First-principles data

Q: What does r²SCAN+U give for HfPu3O7 (#63)?
A: The mean Bader charge (Pu) is 2.26 e, the mean Bader charge (Hf) is 2.71 e and the mean Bader charge (O) is -1.35 e.

Task: estimate the DFT (r2SCAN) result for La4Ge2As (#122).
Answer: mean Bader charge (La) 1.38 e, mean Bader charge (Ge) -1.88 e and mean Bader charge (As) -1.77 e

Q: What does DFT (r2SCAN) give for AlSc2Si (#38)?
A: The mean Bader charge (Sc) is 1.45 e, the mean Bader charge (Al) is -0.41 e and the mean Bader charge (Si) is -2.50 e.

Q: What does DFT (r2SCAN) give for AgCoY4 (#15)?
A: The mean Bader charge (Y) is 1.16 e, the mean Bader charge (Co) is -2.36 e and the mean Bader charge (Ag) is -2.29 e.

Task: estimate the r²SCAN+rVV10 result for BaLaRh2Sb2 (P-3m1).
Answer: mean Bader charge (Ba) 1.27 e, mean Bader charge (La) 1.60 e, mean Bader charge (Rh) -0.93 e and mean Bader charge (Sb) -0.51 e

Q: What does r²SCAN+rVV10 give for BiSn3Y8Te4 (#166)?
A: The mean Bader charge (Y) is 1.69 e, the mean Bader charge (Sn) is -2.00 e, the mean Bader charge (Bi) is -1.73 e and the mean Bader charge (Te) is -1.45 e.

Q: What does DFT (r2SCAN) give for Bi2ErO4I (#123)?
A: The mean Bader charge (Er) is 2.26 e, the mean Bader charge (Bi) is 1.83 e, the mean Bader charge (O) is -1.32 e and the mean Bader charge (I) is -0.65 e.

Task: estimate the DFT (r2SCAN) result for ThAgPO (P4/nmm).
Answer: mean Bader charge (Th) 2.47 e, mean Bader charge (Ag) 0.09 e, mean Bader charge (P) -1.19 e and mean Bader charge (O) -1.37 e

Q: What does DFT (r2SCAN) give for SnMgDy (#139)?
A: The mean Bader charge (Dy) is 1.41 e, the mean Bader charge (Mg) is 1.15 e and the mean Bader charge (Sn) is -2.52 e.

Q: What does DFT (r2SCAN) give for ZnZr8 (#139)?
A: The mean Bader charge (Zr) is 0.17 e and the mean Bader charge (Zn) is -1.28 e.

Q: What does DFT (r2SCAN) give for Sn6GaSr2 (#38)?
A: The mean Bader charge (Sr) is 1.35 e, the mean Bader charge (Ga) is -0.25 e and the mean Bader charge (Sn) is -0.41 e.

Q: What does DFT (r2SCAN) give for Al5Ag6Mg (#65)?
A: The mean Bader charge (Mg) is 1.59 e, the mean Bader charge (Ag) is -0.85 e and the mean Bader charge (Al) is 0.71 e.

Task: estimate the DFT (r2SCAN) result for Rh3La6Te (#11).
Answer: mean Bader charge (La) 1.21 e, mean Bader charge (Rh) -1.95 e and mean Bader charge (Te) -1.41 e

Q: What does r²SCAN+U give for Ti2NiO5 (#15)?
A: The mean Bader charge (Ni) is 1.37 e, the mean Bader charge (Ti) is 2.37 e and the mean Bader charge (O) is -1.22 e.

Q: What does r²SCAN+U give for BiCoP2O8 (#164)?
A: The mean Bader charge (Bi) is 2.15 e, the mean Bader charge (Co) is 1.90 e, the mean Bader charge (P) is 3.89 e and the mean Bader charge (O) is -1.48 e.

Task: estimate the r²SCAN+U result for BaCoO2Br (Cmcm).
Answer: mean Bader charge (Ba) 1.62 e, mean Bader charge (Co) 1.46 e, mean Bader charge (O) -1.14 e and mean Bader charge (Br) -0.80 e